Computed values

Task: estimate the r2SCAN result for SrMgRhGe2 in I-4m2.
Answer: ΔH_f -0.57 eV/atom